{"compound": "LiMg2Si (3 1 1)", "space_group": "Fm-3m", "method": "GGA-PBE", "surface energy [J/m2]": 0.1}
{"compound": "magnesium-doped CuGaO2 with a dopant concentration of 10^19.5 cm⁻³, grown at 800 °C with anion and copper shares of 0.5 and 1 respectively", "method": "r2SCAN", "log10 p (cm^-3)": 19.37, "acceptor level E_A [eV]": 0.452, "log₁₀ of the concentration of compensating charges in cm⁻³": 13.44, "dopant chemical potential relative to saturation [eV]": -0.809}
{"compound": "LaNi4Cd", "space_group": "Pmma", "method": "r²SCAN", "density [g/cm³]": 8.58, "energy above the lowest-energy combination of other phases [meV per atom]": 45, "cohesive energy [eV atom⁻¹]": 4.14, "density of states at the Fermi energy [per eV per atom]": 0.74}
{"compound": "LaRh3B2", "space_group": "P6/mmm", "method": "GGA-PBE", "density [g/cm³]": 9.41, "energy above the lowest-energy combination of other phases [meV per atom]": 14, "cohesive energy [eV atom⁻¹]": 6.32, "density of states at the Fermi energy [per eV per atom]": 0.52}
{"compound": "Zr4P5Se3", "space_group": "P4mm", "method": "r2SCAN+rVV10", "bulk elastic modulus [GPa]": 119}
{"compound": "Ti Σ7(21-30) grain boundary with Ni", "method": "PBE", "grain boundary energy [J/m2]": 0.228, "grain-boundary segregation energy E_seg [eV per solute]": -0.911, "segregation energy of the least strongly bound solute atom [eV]": -0.911, "grain boundary excess volume per unit area [Å]": 0.289}
{"compound": "(110)-oriented GaP with an overlayer of platinum and interfacial hydrogen", "method": "PBEsol line-up and work functions (HSE06 valence edge cancels)", "index of interface behaviour S": 0.45}
{"compound": "Pt2B2O (1 0 1)", "space_group": "I4/mmm", "method": "GGA-PBE", "surface energy [J/m2]": 1.3}